## Ru(0001)-(2×2) with 0.25 ML of O in hcp sites, surface Ru atom (bonded to O and 9 Ru, and to Br of the adsorbate; 1.2 Å below the adsorbate-free surface's top heavy atom; one of 3 alike) beside intact adsorbed HfBr4, surface coverage 0.99 nm⁻²
RPBE ΔSCF on r²SCAN+rVV10 geometries results
remark: its lab check passed, but had no case like this; partly dissociated, with a bond stretched by over 18%; a bond of the surface opens
Fermi-referenced Ru 3d5/2 XPS binding energy calibrated to a single measured peak: 280.07 eV
Ru 3d5/2 CLS relative to the substrate component: 0.07 eV